Calculated properties

| Crystal | Symmetry | Method | States at the Fermi level [per eV per atom] |
|---|---|---|---|
| Ni2PdSe2 | I4/mmm | r2SCAN | 0.57 |
| Zn$_2$Y$_5$Te$_2$ | Cmce, #64 | r2SCAN+rVV10 | 0.63 |
| Fe$_4$WSc | F$\bar{4}$3m, #216 | r2SCAN | 0.76 |
| Pt$_5$HfAs | P4/mmm, #123 | r2SCAN | 0.36 |
| Zn$_5$Y$_4$Ca | P4/mmm, #123 | r2SCAN | 0.81 |
| ScFePd6 | P4/mmm | r2SCAN | 0.58 |
| Ca2Ir2Sn2B | C2/m | r2SCAN | 0.31 |
| GdSiI | P-3m1 | r2SCAN+rVV10 | 0.26 |
| RbHg2F8 | P-1 | r2SCAN | 0.36 |
| AgTlSbBr$_6$ | P$\bar{3}$1c, #163 | r2SCAN+rVV10 | 0.49 |
| Ni$_3$Sc$_2$Sr | P4/mmm, #123 | r2SCAN | 0.67 |
| IrSc$_6$P$_2$ | P$\bar{6}$2m, #189 | r2SCAN | 0.51 |